Calculated properties

rev-vdW-DF2//r2SCAN+rVV10 predicts that the etch step (*N)2Si(OH)2 + H2O(g) → (*N)Si(OH)3 + *NH (H2O breaking the Si-N back bond, with a neighbouring group of the surface as the proton's relay; once the site has reacted with 1 H2O) on NH₂/NH-terminated β-Si₃N₄(101̄0) (4.5 NH₂/nm², 4.5 NH/nm²) (1.32 nm² supercell) (remark: not checked against measurements) has an adsorption energy of the pre-reaction complex (negative if exothermic) of -0.63 eV, a product energy minus the sum of the isolated reactant energies of -0.19 eV and an energy change on forming the product from the separated reactants at the most favourable site identified of -0.39 eV.
HSE06-D3(BJ)//r2SCAN+rVV10 with a CCSD(T) cluster correction predicts that the etch step (*Ge)3GeH + MeOH(g) → (*Ge)3Ge(OCH3) + H2(g) (MeOH replacing H) on (111) surface of germanium with every outermost atom terminated by a single hydrogen atom (1.25 nm² supercell) (remark: not checked against measurements) has an adsorption energy of the pre-reaction complex (negative if exothermic) of -0.19 eV, a ΔE_rxn with reactants and products at infinite separation of -0.10 eV, an energy of reaction from infinitely separated reactants to surface-bound products prior to desorption of -0.17 eV and an E_des of the gaseous product of 0.07 eV.
rev-vdW-DF2//r2SCAN+rVV10 gives the reaction TiCl4 → TiCl3* + Cl* (dissociative adsorption) on clean monoclinic ZrO₂(1̄11) (1.33 nm² surface cell) (remark: not checked against measurements) an energy of adsorption of the unreacted species (exothermic taken as negative) of -2.63 eV, an E_rxn of the product vs. separated reactants of -2.57 eV and an E_product − E_separated reactants at the lowest-energy site found of -2.68 eV.
HSE06-D3(BJ)//r2SCAN+rVV10 with a ωB97M-V cluster correction predicts that the reaction Si-H* + AlMe3 → Si-AlMe2* + CH4 (ligand exchange on a hydrogen-ended surface) on Si(110) with a monolayer of hydrogen (one H bound to each top Si) (1.25 nm² surface cell) (remark: not checked against measurements) has an energy of adsorption of the unreacted species (exothermic taken as negative) of -0.50 eV, a reaction energy with reactants and products at infinite separation of -0.61 eV, a net energy change for adsorption plus surface reaction, starting from separated reactants and excluding product desorption of -0.77 eV and a ΔE_des (gaseous product) of 0.16 eV.
rev-vdW-DF2//r2SCAN+rVV10 gives the reaction O-H* + Ti(OMe)4 → O-Ti(OMe)3* + MeOH (first ligand exchange) on hydroxylated α-cristobalite SiO₂(101) (single silanols, 4.9 OH/nm²) (1.63 nm² surface cell) (remark: not checked against measurements) an energy of adsorption of the unreacted species (exothermic taken as negative) of -0.92 eV, a reaction energy with reactants and products at infinite separation of -0.62 eV, an energy of the separated products relative to the separated reactants for the best site identified of -0.77 eV, a net energy change for adsorption plus surface reaction, starting from separated reactants and excluding product desorption of -1.39 eV and a ΔE_des (gaseous product) of 0.77 eV.
RPBE//r2SCAN+rVV10 predicts that the reaction S-H* + Si2Cl6 → S-Si(SiCl3)Cl2* + HCl (first ligand exchange; SiCl3 = trichlorosilyl) on zinc-blende ZnS(110) covered with one H₂S per outermost Zn, of which one third are split into SH and H (surface cell area 1.22 nm²) (remark: not checked against measurements; the reference surface relaxed to a lower form) has a precursor-state adsorption energy before reaction (negative = bound) of 0.48 eV, an energy of the separated products relative to the separated reactants of 0.61 eV, a ΔE_rxn from the separated reactants to the separated products, at the most favourable site found of 0.42 eV, an E_rxn with the gaseous product still adsorbed, relative to the separated reactants of 0.82 eV and an energy required to desorb the gaseous product of -0.20 eV.
RPBE//r2SCAN+rVV10 gives the etch step (*Ge)(*Si)(*SiF)GeF + HF(g) → (*Ge)(*SiF)GeF2 + *SiH (HF breaking the Ge-Si back bond) on (100) surface of Si₀.₅Ge₀.₅ in the 2×1 reconstruction with one F at each end of every dimer (at the Ge initially bonded to F (1.75 Å), Si (2.40 Å), Si (2.47 Å) and Ge (2.44 Å), breaking its 2.40 Å bond, 1.22 nm² cell) (remark: not checked against measurements; one random arrangement of the alloy) an adsorption energy of the pre-reaction complex (negative if exothermic) of -0.13 eV and a product energy minus the sum of the isolated reactant energies of 0.40 eV.
HSE06-D3(BJ)//r2SCAN+rVV10 predicts that the reaction NH3(g) + CH3* → NH2* + CH4(g) (exchange with a surface group; the molecule's H atom bonds to the surface group's C atom, and the rest of the molecule stays on the surface) at a surface Ga atom on Al₀.₅Ga₀.₅N(0001) otherwise covered with H (H on three top atoms in four, a neighbouring Ga bears H, 1.02 nm² cell) (remark: not checked against measurements; one random arrangement of the alloy) has an energy of adsorption of the unreacted species (exothermic taken as negative) of -2.40 eV, a reaction energy with reactants and products at infinite separation of -1.01 eV, a net energy change for adsorption plus surface reaction, starting from separated reactants and excluding product desorption of -1.40 eV and a ΔE_des (gaseous product) of 0.39 eV.
HSE06-D3(BJ)//r2SCAN+rVV10 gives the reaction NH3 → NH2* + H* (dissociative adsorption) on ML h-BN (1.35 nm² surface cell) (remark: not checked against measurements) an energy of adsorption of the unreacted species (exothermic taken as negative) of -0.12 eV and an E_rxn of the product vs. separated reactants of 1.57 eV.
rev-vdW-DF2//r2SCAN+rVV10 predicts that the reaction WF6 → WF5* + F* (dissociative adsorption) on InAs(110) surface, no adsorbates or surface termination groups (surface cell area 1.57 nm²) (remark: not checked against measurements) has a precursor-state adsorption energy before reaction (negative = bound) of -0.40 eV and a reaction energy with the separated reactants as the zero of energy, to the product of -0.03 eV.
RPBE//r2SCAN+rVV10 predicts that the etch step CH3Cl(g) → CH3 (on 1 O) + Cl (on 1 Al), with the surface's O-Al and O-Al formed, and O-Al parted (CH3Cl breaking its C-Cl bond) on clean a-Al₂O₃ surface (1.11 nm² supercell) (remark: not checked against measurements; one patch of a glass that a learned potential made) has an adsorption energy of the pre-reaction complex (negative if exothermic) of -0.26 eV and a product energy minus the sum of the isolated reactant energies of -0.86 eV.
RPBE//r2SCAN+rVV10 gives the etch step (*NH)(*O)SiF2 + HCl(g) → (*NH)SiClF2 + *OH (HCl breaking the Si-O back bond; once the site has reacted with 1 HF) on amorphous Si2N2O with 1.7 NH2, 3.4 OH and 3.4 NH per nm² (at the Si that starts bonded to F at 1.58, F at 1.60, O at 1.62 and N at 1.68 Å, whose 1.62 Å bond breaks, 1.18 nm² cell) (remark: not checked against measurements; a proton is already shared or passed in the adsorbed state; one patch of a glass that a learned potential made; one site of one small amorphous model; the surface is metastable, as it has a lower form) an adsorption energy of the pre-reaction complex (negative if exothermic) of -0.41 eV.
rev-vdW-DF2//r2SCAN+rVV10 predicts that the reaction AsH2C(CH3)3(g) + CH3* → AsHC(CH3)3* + CH4(g) (exchange with a surface group; the molecule's H atom bonds to the surface group's C atom, and the rest of the molecule stays on the surface) at a surface Al atom on otherwise uncovered (110) surface of AlAs (neighbouring As atom carrying H, lateral cell area 1.36 nm²) (remark: not checked against measurements) has a precursor-state adsorption energy before reaction (negative = bound) of -1.10 eV, an energy of the separated products relative to the separated reactants of -0.71 eV, a ΔE_rxn from the separated reactants to the separated products, at the most favourable site found of -0.75 eV, an E_rxn with the gaseous product still adsorbed, relative to the separated reactants of -0.88 eV and an energy required to desorb the gaseous product of 0.17 eV.
RPBE//r2SCAN+rVV10 gives the reaction O-H* + SiH(NMe2)3 → O-SiH(NMe2)2* + HNMe2 (first ligand exchange) on hydroxylated m-HfO₂(001) surface with 7.6 nm⁻² of bridging OH (1.06 nm² surface cell) (remark: not checked against measurements) an energy of adsorption of the unreacted species (exothermic taken as negative) of 0.64 eV, a reaction energy with reactants and products at infinite separation of 1.29 eV, an energy of the separated products relative to the separated reactants for the best site identified of -0.03 eV, a net energy change for adsorption plus surface reaction, starting from separated reactants and excluding product desorption of 1.29 eV and a ΔE_des (gaseous product) of -0.01 eV.
RPBE//r2SCAN+rVV10 predicts that the ligand transfer F* + SOCl2 → Cl* + SOFCl, which hands Cl to a top Hf atom (originally bonded to 6 F) on amorphous HfF4 (1.39 nm² cell) (remark: not checked against measurements; one site of one small amorphous model) has an adsorption energy of the unreacted molecule (negative = exothermic) of -0.08 eV, a ΔE (separated reactants → separated products) of 0.35 eV, an energy change from the separated reactants to the products as adsorbed, desorption not included of 0.87 eV and an E_des(product) of -0.52 eV.
RPBE//r2SCAN+rVV10 predicts that the reaction O-H* + ZnEt2 → O-ZnEt* + C2H6 (first ligand exchange) on O-terminated TiN(111) (O in all next-layer N positions) with H on one O in three (surface cell area 0.93 nm²) (remark: not checked against measurements) has a precursor-state adsorption energy before reaction (negative = bound) of 0.35 eV, an energy of the separated products relative to the separated reactants of -1.11 eV, a ΔE_rxn from the separated reactants to the separated products, at the most favourable site found of -1.11 eV, an E_rxn with the gaseous product still adsorbed, relative to the separated reactants of -0.94 eV and an energy required to desorb the gaseous product of -0.17 eV.
r2SCAN+rVV10 predicts that the reaction Sb(CH3)3(g) → Sb(CH3)2* + CH3* (dissociative adsorption) at the two atoms of one dimer (bare As and bare As) on clean GaAs(001)-(2×4)β2 (upper dimer, 2.55 nm² supercell) (remark: not checked against measurements; the adsorbed state is at another site) has a precursor-state adsorption energy before reaction (negative = bound) of -1.21 eV.
rev-vdW-DF2//r2SCAN+rVV10 predicts that the reaction MeOH → OMe* + H* (dissociative adsorption) on clean (101̄0) facet of wurtzite-phase ZnO (surface cell area 1.34 nm²) (remark: not checked against measurements) has a precursor-state adsorption energy before reaction (negative = bound) of -1.28 eV, a reaction energy with the separated reactants as the zero of energy, to the product of -0.84 eV and a best-site reaction energy, separated reactants to product (best of the sites found) of -1.16 eV.
rev-vdW-DF2//r2SCAN+rVV10 predicts that the etch step *TiCl2 + HCl(g) → *TiCl2-Cl + H (on 1 O), where Cl is shared with Ti (HCl splitting its H-Cl bond) on chlorine-terminated rutile TiO₂ (110) facet with 2.6 bridging and 2.6 singly coordinated Cl per nm² (site containing one Ti center with initial ligands O (1.83, 1.84, 1.96, 2.01 Å) and Cl (2.47, 2.50 Å), 1.15 nm² slab cell) (remark: not checked against measurements; includes the strain of a crowded layer; sensitive to the slab's thickness) has an adsorption energy of the unreacted molecule (negative = exothermic) of -0.56 eV.
r2SCAN+rVV10 gives the reaction SiH3(g) + H* → SiH4(g) (abstraction by a radical) at a surface C atom on H-covered diamond (111) surface (surface cell area 0.88 nm²) (remark: not checked against measurements) a precursor-state adsorption energy before reaction (negative = bound) of -0.18 eV, an energy of the separated products relative to the separated reactants of 0.40 eV, an E_rxn with the gaseous product still adsorbed, relative to the separated reactants of 0.24 eV and an energy required to desorb the gaseous product of 0.16 eV.
RPBE//r2SCAN+rVV10 predicts that the ligand transfer F* + HCOOH → HCOO* + HF, which hands HCOO to a top Zr atom (originally bonded to 6 F) on β-ZrF₄ (100) surface (surface unit cell of 1.54 nm²) (remark: not checked against measurements) has an adsorption energy of the unreacted molecule (negative = exothermic) of -0.53 eV, an energy change from the separated reactants to the products as adsorbed, desorption not included of 0.62 eV and a reaction energy ΔE = E(separated products) − E(separated reactants), lowest-energy surface structure found of 0.30 eV.
ωB97M-V//r2SCAN+rVV10 gives the reaction O-SnMe3* + H2O → O-SnMe2(OH)* + CH4 (co-reactant's ligand exchange; following O-H* + SnMe4 → O-SnMe3* + CH4; the grafted Sn is bonded to one O of the surface) on hydroxylated β-Ga₂O₃(010) with 5.8 terminal and 5.8 bridging OH/nm² (surface cell area 1.37 nm²) (remark: not checked against measurements) a precursor-state adsorption energy before reaction (negative = bound) of -0.92 eV, an energy of the separated products relative to the separated reactants of -0.98 eV, a ΔE_rxn from the separated reactants to the separated products, at the most favourable site found of -0.99 eV, an E_rxn with the gaseous product still adsorbed, relative to the separated reactants of -1.16 eV and an energy required to desorb the gaseous product of 0.18 eV.
RPBE//r2SCAN+rVV10 predicts that the etch step CH3Cl(g) → CH3 (on 1 Sb) + Cl (on 1 Ga) (CH3Cl breaking its C-Cl bond) on uncovered GaSb (110) crystal face (1.58 nm² supercell) (remark: not checked against measurements) has an adsorption energy of the pre-reaction complex (negative if exothermic) of 0.10 eV and a product energy minus the sum of the isolated reactant energies of -0.72 eV.
rev-vdW-DF2//r2SCAN+rVV10 predicts that the reaction SiH(NMe2)3 → SiH(NMe2)2* + NMe2* (dissociative adsorption) on bare surface of amorphous InGaZnO₄ (1.16 nm² surface cell) (remark: not checked against measurements; includes a rearrangement of the surface; one patch of a glass that a learned potential made) has an energy of adsorption of the unreacted species (exothermic taken as negative) of -2.42 eV.